Computed values

Q: What does r2SCAN molecular dynamics give for the recoil ejection of HfF4 from the surface of rearranged form of amorphous HfO2 with F (kick along the outward normal to the group HfF4 as a whole with ligands that it shared with its neighbours, which has 2 Hf-O and 3 F-Hf bonds to the surface and whose Hf lies 1.90 Å below the highest atom, 1.19 nm² cell at 0 K, one trajectory after a recoil of 11.81 eV) (remark: may be off, as the trajectory didn't conserve energy well; a learned potential made the glass)?
A: The sphere-integrated magnetic moment on the HfF4 fragment after 20.04 fs is 0.00 μB, the sphere-integrated magnetic moment on the HfF4 fragment after 38.04 fs is 0.00 μB, the sphere-integrated magnetic moment on the HfF4 fragment after 65.04 fs is 0.00 μB, the sphere-integrated magnetic moment on the HfF4 fragment after 100.95 fs is 0.00 μB, the sphere-integrated magnetic moment on the HfF4 fragment after 150.57 fs is 0.00 μB and the sphere-integrated magnetic moment on the HfF4 fragment after 220.09 fs is 0.00 μB.